Simulation summary

Compound; Space group; Case; Method; Remark; Result
cubic gallium arsenide; -; As-site Cl (ClAs), charge 0, atom: Ga with 3 As at 2.40 to 2.44 Å and 1 Cl at 2.41 Å, 2.4 Å from the defect; DFT (r2SCAN); -; "net Bader charge on Ga in the ground state 0.76 e; Δq_Bader(Ga) relative to the pristine bulk 0.09 e"
amorphous InGaZnO4 with 6.9 OH per nm²; -; "surface Ga atom (bonded to 4 O, and to Cl of the adsorbate; 2.0 Å below the adsorbate-free surface's top heavy atom) beside reacted SiCl4 (split into Cl3Si (on O) and Cl (on Ga)), coverage 0.86 per nm²"; r²SCAN on r²SCAN+rVV10 geometries; "one small patch, and a learned potential made the glass; the surface is metastable, as it has a lower form; other products may be lower"; "net Bader charge of the gallium atom in the ground state 1.88 e; q_Bader(Ga) with the core hole (hole charge included) 2.25 e"
GaN(10-10), with one F on each top Ga and one H on each top N; -; "surface Ga atom (bonded to F and 3 N; 1.6 Å below the surface's top heavy atom; one of 6 alike)"; r²SCAN on r²SCAN+rVV10 geometries; -; "net Bader charge of the gallium atom in the ground state 1.74 e; q_Bader(Ga) with the core hole (hole charge included) 2.10 e"
β-gallium oxide; C2/m, No. 12; Li in an interstitial position (Li_i), in the q = +1 charge state; DFT (r2SCAN); -; "2-atom average of the Ga net atomic charge (Bader) at 3.1 Å from the defect center 2.00 e; 2-atom average of the O net atomic charge (Bader) at 3.4 Å from the defect center -1.30 e; 2-atom average of the O net atomic charge (Bader) at 3.7 Å from the defect center -1.30 e"
CuAu-type InGaAs2; -; vacancy on the As sublattice complexed with a vacancy on the Ga sublattice (VAs–VGa), In and Ga in alternate (001) planes (the real alloy is mostly random), charge 0, atom: Ga with 3 As at 2.41 Å, 3.1 Å from the defect; DFT (r2SCAN); -; "net Bader charge on Ga in the ground state 0.61 e; Δq_Bader(Ga) relative to the pristine bulk -0.07 e"
silicon carbide; F-43m, No. 216; Ga_Si at the (111) intrinsic stacking fault, in the q = -1 charge state; r²SCAN (VASP); -; "Bader charge of Ga at the site nearest the fault plane 1.3 e; d_min(Ga–C) at the site closest to the fault plane 2.000 Å; Ga off-site displacement (site nearest the fault plane) 0.01 Å; net atomic charge of Ga from Bader analysis, far from the fault 1.3 e; minimum Ga–C distance far from the fault plane 1.995 Å; distance of the Ga atom from its ideal site in the bulk-like region far from the fault 0.00 Å"
interstitial Ga in fluorinated silica glass (SiOF) containing 7% F; -; charge +1 e, most stable site in each amorphous cell, cell-averaged; DFT (r2SCAN); the glass is a bond-switching model; "Bader partial charge of gallium 0.91 e; total magnetization 0 Bohr magnetons"
zincblende gallium phosphide; F-43m, No. 216; vacancy on the Ga sublattice (VGa), charge -3, atom: Ga with 4 P at 2.31 to 2.39 Å, 3.8 Å from the defect; DFT (r2SCAN); -; "net Bader charge on Ga in the ground state 0.77 e; Δq_Bader(Ga) relative to the pristine bulk -0.03 e"